Simulation summary

LDA predicts that the copper selenide Cu7Se4 [P-43m] has a volumetric mass density of 7.26 g/cm^3, a ΔE vs. competing phases of 90 meV per atom and a total density of states (TDOS) at EF of 0.32 per eV per atom.
r²SCAN gives the zinc cobalt selenide Zn7CoSe8 [F-43m] a volumetric mass density of 5.27 g/cm^3, a ΔE vs. competing phases of 5 meV per atom and a crystal binding energy relative to isolated atoms of 2.98 eV/atom.
r²SCAN gives Cr2WMo2O12 [Pbcn] a volumetric mass density of 4.09 g/cm^3, a ΔE vs. competing phases of 10 meV per atom and a crystal binding energy relative to isolated atoms of 5.79 eV/atom.
r²SCAN predicts that the gold protactinium oxide AuPaO4 [I4/mcm] has a volumetric mass density of 10.65 g/cm^3, a ΔE vs. competing phases of 42 meV per atom and a crystal binding energy relative to isolated atoms of 5.75 eV/atom.